RhCp(CO)2 adsorbed on Rh(211) precovered with 7.9 NH per nm², 1.78 nm² surface supercell
functional: optB88-vdW//rev-vdW-DF2
remark: the same calculation in rev-vdW-DF2 missed its lab check on clean surfaces; an adsorbate's ring lies on the surface, and has nearly left its metal
adsorption energy ΔE$_{ads}$ (exothermic negative): -2.85 eV